transition state in the aqueous cleavage of the Ge-H bond of Ge(GeH3)(SiH3)2-H (a cluster model of SiGe) by water, 3 further explicit waters, in pure water, direct path with no adduct; at this point: Ge-O forms, Ge-H breaks and H transfer; B3LYP-D4/C-PCM; Ge-H distance (bond to the leaving group) 1.812 Å; magnitude of the imaginary frequency 311 cm-1; Ge-O distance (forming bond) 2.093 Å; angle between the forming bond and the bond to the leaving group 178 degrees
transition state in the aqueous cleavage of the Ge-H bond of Ge(GeH3)3-H (a cluster model of germanium) by F⁻ with NH4⁺, 3 further explicit waters, etchant at 1 mol/L, its parts already together, direct path with no adduct; at this point: Ge-F forms, Ge-H breaks and H transfer; B3LYP-D4/C-PCM; Ge-H distance (bond to the leaving group) 1.976 Å; magnitude of the imaginary frequency 531 cm-1; Ge-F distance (forming bond) 2.019 Å; angle between the forming bond and the bond to the leaving group 177 degrees